{"compound": "amorphous Al2O3 on amorphous In3GaZn2O8", "system": "Zn atom (bonded to 4 O at 1.93 to 2.03 Å; 2.4 Å from the defect's centre; 1.9 Å into the amorphous In3GaZn2O8 from the interface) at an O vacancy with added 2 H (charge +4; 2.0 Å into the amorphous In3GaZn2O8 from the interface) in a stack", "method": "HSE06 hybrid DFT", "remark": "one small model of the interface; includes a wider rearrangement of the stack; the passivant doesn't stay bonded at the defect", "intrinsic-atomic-orbital (IAO) charge of Zn (ground state) [e]": 1.51}
{"compound": "all-amorphous SiO2-on-InGaZnO4 stack", "system": "Zn atom (bonded to 5 O at 1.96 to 2.18 Å; 3.8 Å into the amorphous InGaZnO4 from the interface) in a stack", "method": "HSE06 hybrid DFT", "remark": "one small model of the interface", "intrinsic-atomic-orbital (IAO) charge of Zn (ground state) [e]": 1.53}